Calculated properties

According to r2SCAN+SOC, Rb4Fr2IBr5 (C2/m) (remark: doubtful: it includes the strain energy of another functional's geometry) has an energy of mixing from FrRb2Br3 and FrRb2I3 in the P-3m1 structure of 3.604 meV/atom.